m-HfO2, Br_O, O site in a shell of 3 Hf, mean radius 2.08 Å, charge states +2 and +1 with net moments of 1 μB and 0 μB respectively by HSE06 (remark: it has rearranged away from the named sites; one charge is never the lowest (negative U)) => transition level above valence band (+2/+1) 0.66 eV, transition level below conduction band (+2/+1) 5.06 eV
AlI* + H* → Al* + HI* on the Mo(111) surface by harmonic transition-state theory on optB88-vdW//rev-vdW-DF2 (remark: the same calculation in rev-vdW-DF2 missed its lab check on barriers; only an estimate, as no saddle converged) => log10 of the forward rate constant in s⁻¹ (200 °C, per site at unit coverages) -9.3, log10 of the forward rate constant in s⁻¹ (300 °C, per site at unit coverages) -5.4, log10 of the forward rate constant in s⁻¹ (400 °C, per site at unit coverages) -2.6, log10 of the backward rate constant in s⁻¹ (300 °C, per site at unit coverages) 10.1